Formula	Case	Functional	Maximum C–Cr–O valence angle [deg]
gaseous Cr(CO)4(OH2)	name: aquatetracarbonylchromium	ωB97X-D3(BJ)	150